Computed values

compound, symmetry, theory, result
LaGe3, P63/mmc, DFT-r2SCAN, mean atomic volume 22.0 Å³/atom
V2TiHg2S6, C2/m, r2SCAN+rVV10, DOS(E_F) (with SOC) 0.32 per eV per atom